the YIrAl(210) surface (Pnma, No. 62) was studied in DFT-r2SCAN, where its surface energy equals 1.41 J/m2.
Within DFT-r2SCAN, Hf2SiAs3 (P-4m2) is found to have a modulus of rigidity of 61 GPa and a Young's modulus of 157 GPa.
Within DFT-r2SCAN, Ca₃Al₂Ge₃O₁₂ garnet is found to have a bulk modulus of 155 GPa.
Fe6GeSi (P-6m2) was studied in DFT-r2SCAN, where its maximum local magnetic moment equals 2.59 μ_B, its saturation magnetisation μ_0M_s equals 1.82 T, its modulus of the electron spin polarization P(EF) equals 22 % and its min(E_non-FM) − EFM equals 65 meV per magnetic atom.